When hexagonal LiEuSn [P-6m2] is calculated with r2SCAN, quasi-harmonic to first order, the mean linear thermal expansion at 300 K by r2SCAN is 17.3 10⁻⁶/K, the mean linear thermal expansion from 300 to 1000 K by r2SCAN is 17.8 10⁻⁶/K, the mean Grüneisen parameter at 300 K by r2SCAN is 1.17 and the thermal pressure coefficient at 300 K by r2SCAN is 1.75 MPa/K.
We ran r2SCAN, quasi-harmonic to first order on triclinic AlVO<sub>4</sub> (aluminum vanadate) [P-1] and found that its mean linear thermal expansion at 300 K by r2SCAN is 2.9 10⁻⁶/K, its mean linear thermal expansion from 300 to 1000 K by r2SCAN is 4.4 10⁻⁶/K, its mean Grüneisen parameter at 300 K by r2SCAN is 0.44 and its thermal pressure coefficient at 300 K by r2SCAN is 1.04 MPa/K.
We ran r2SCAN, quasi-harmonic to first order on rhombohedral Ti<sub>2</sub>Al<sub>4</sub>C<sub>5</sub> [R-3m] and found that its mean linear thermal expansion at 300 K by r2SCAN is 7.2 10⁻⁶/K, its mean linear thermal expansion from 300 to 1000 K by r2SCAN is 9.04 10⁻⁶/K, its mean Grüneisen parameter at 300 K by r2SCAN is 1.61 and its thermal pressure coefficient at 300 K by r2SCAN is 4.19 MPa/K.
We ran r2SCAN, quasi-harmonic to first order on rhombohedral Th<sub>3</sub>N<sub>4</sub> (thorium(IV) nitride) [R-3m] and found that its mean linear thermal expansion at 300 K by r2SCAN is 8.1 10⁻⁶/K, its mean linear thermal expansion from 300 to 1000 K by r2SCAN is 8.8 10⁻⁶/K, its mean Grüneisen parameter at 300 K by r2SCAN is 1.71 and its thermal pressure coefficient at 300 K by r2SCAN is 3.50 MPa/K.
We ran r2SCAN, quasi-harmonic to first order on cubic Fe<sub>9</sub>Co<sub>7</sub> [Pm-3m] and found that its mean linear thermal expansion at 300 K by r2SCAN is 8.42 10⁻⁶/K, its mean linear thermal expansion from 300 to 1000 K by r2SCAN is 9.0 10⁻⁶/K, its mean Grüneisen parameter at 300 K by r2SCAN is 1.55 and its thermal pressure coefficient at 300 K by r2SCAN is 5.05 MPa/K.
When spinel Cu<sub>2</sub>GeO<sub>4</sub> [I4<sub>1</sub>/amd] is calculated with r2SCAN, quasi-harmonic to first order, the mean linear thermal expansion at 300 K by r2SCAN is 8.7 10⁻⁶/K, the mean linear thermal expansion from 300 to 1000 K by r2SCAN is 9.4 10⁻⁶/K, the mean Grüneisen parameter at 300 K by r2SCAN is 0.59 and the thermal pressure coefficient at 300 K by r2SCAN is 1.71 MPa/K.
When triclinic Ga<sub>2</sub>Ti<sub>2</sub>O<sub>7</sub> [P-1] is calculated with r2SCAN, quasi-harmonic to first order, the mean linear thermal expansion at 300 K by r2SCAN is 6.4 10⁻⁶/K, the mean linear thermal expansion from 300 to 1000 K by r2SCAN is 7.83 10⁻⁶/K, the mean Grüneisen parameter at 300 K by r2SCAN is 1.27 and the thermal pressure coefficient at 300 K by r2SCAN is 3.80 MPa/K.
When trigonal BaZnO<sub>2</sub> (barium zincate) [P3<sub>1</sub>21] is calculated with r2SCAN, quasi-harmonic to first order, the mean linear thermal expansion at 300 K by r2SCAN is 9.8 10⁻⁶/K, the mean linear thermal expansion from 300 to 1000 K by r2SCAN is 10.9 10⁻⁶/K, the mean Grüneisen parameter at 300 K by r2SCAN is 1.25 and the thermal pressure coefficient at 300 K by r2SCAN is 2.66 MPa/K.
We ran r2SCAN, quasi-harmonic to first order on Sc2MgN [Pmmn] and found that its mean linear thermal expansion at 300 K by r2SCAN is 10.25 10⁻⁶/K, its mean linear thermal expansion from 300 to 1000 K by r2SCAN is 11.4 10⁻⁶/K, its mean Grüneisen parameter at 300 K by r2SCAN is 1.15 and its thermal pressure coefficient at 300 K by r2SCAN is 2.35 MPa/K.
When cubic TaNi<sub>4</sub>Al<sub>3</sub> [Im-3m] is calculated with r2SCAN, quasi-harmonic to first order, the mean linear thermal expansion at 300 K by r2SCAN is 11.78 10⁻⁶/K, the mean linear thermal expansion from 300 to 1000 K by r2SCAN is 12.6 10⁻⁶/K, the mean Grüneisen parameter at 300 K by r2SCAN is 2.15 and the thermal pressure coefficient at 300 K by r2SCAN is 6.57 MPa/K.